Computed values

manganese telluride (MnTe) in P63/mmc, #194, (11-20) face, 6.2 Å film by PBEsol (remark: not the ground state) -> magnetic moment per atom 1.98 μB per atom